Computed values

formula	space group	system	theory	remark	energy of cleavage [J m-2]
chloromagnesite (MgCl2)	-	two-dimensional structure, 4-layer slab	PBE+D3(BJ)	-	0.20
SnSSe	P-3m1, no. 164	two-dimensional structure, 3-layer slab	PBE+D3(BJ)	-	0.35
Cr2F3Cl3	R3, no. 146	two-dimensional structure, 2-layer slab	LDA+U	-	0.26
BiSbSeTe2	P2_1/m, no. 11	two-dimensional structure, 1L	PBE+D3(BJ)	-	0.43
GeSb2S2Te2	R3m, no. 160	two-dimensional structure, 2-layer slab	r2SCAN+rVV10	-	0.31
rhombohedral GeSe	-	two-dimensional structure, 1L	rev-vdW-DF2	-	0.49
r-BN	-	two-dimensional structure, 3-layer slab	LDA	-	0.16
Bi2Sb4Te9	C2/m, no. 12	two-dimensional structure, 1L	PBE+D3(BJ)	-	0.45
TiPd2Te4Se2	P3m1, no. 156	two-dimensional structure, 1L	PBE+D3(BJ)	-	0.79
ZrTiSe4	P2/m, no. 10	two-dimensional structure, 2-layer slab	PBE+D3(BJ)	-	0.53
AlTaTe4	P2/m, no. 10	two-dimensional structure, 2-layer slab	PBE+D3(BJ)	-	0.51
As2Se3	C2/m, no. 12	two-dimensional structure, 1L	LDA	-	0.34
SnCuO2	P4mm, no. 99	two-dimensional structure, 1L	GGA-PBEsol	doubtful: it includes the strain energy of another functional's geometry	0.08
Mo2S3Se	Cm, no. 8	two-dimensional structure, 1L	PET-OMat-S+D3(BJ) (machine-learned potential)	-	0.52
orthorhombic GeS	Pnma	sheet, 3 layers	rev-vdW-DF2	-	0.52
MgSn5O6	Pmm2, no. 25	two-dimensional structure, 2-layer slab	PBE+D3(BJ)	-	0.50
YMoSe3	P3m1, no. 156	two-dimensional structure, 2-layer slab	PBE+D3(BJ)	-	0.52
BiSb5Te9	Cm	sheet, 1 layer	PBE+D3(BJ)	-	0.46
PtS2	P-3m1, no. 164	two-dimensional structure, 1L	GGA-PBE	doubtful: it includes the strain energy of another functional's geometry	-0.19
HfSnS2Se2	P2/m, no. 10	two-dimensional structure, 1L	PBE+D3(BJ)	-	0.36
Nb2O5	P2_1/m, no. 11	two-dimensional structure, 2-layer slab	PBE+D3(BJ)	-	0.55
InGaSeTe	P3m1	sheet, 3 layers	PET-OMAD-S+D3(BJ) (machine-learned potential)	-	0.60
Sb2SeTe2	R3m, no. 160	two-dimensional structure, 1L	PBE+D3(BJ)	-	0.48
MgAl2H8	P-3m1	sheet, 2 layers	PBE+D3(BJ)	-	0.38
HfZrS3Te	Cm, no. 8	two-dimensional structure, 3-layer slab	rVV10	-	0.37
4H-GaSe	-	two-dimensional structure, 1L	SevenNet-0+D3(BJ) (machine-learned potential)	-	0.31
2H-SnS2	-	two-dimensional structure, 4-layer slab	PBE+D3(BJ)	-	0.34
CdZnCl4	C2/m, no. 12	two-dimensional structure, 1L	PBE+D3(BJ)	-	0.20
AlIn3Se4	P1	sheet, 4 layers	r2SCAN+D3(BJ)	-	0.38
BiSbTe3	R3m	sheet, 1 layer	LDA	-	0.32
Bi2Sb2SeTe5	Pm, no. 6	two-dimensional structure, 1L	PET-OMat-S+D3(BJ) (machine-learned potential)	-	0.39
PdSeO3	P21/m	sheet, 1 layer	rev-vdW-DF2	-	0.40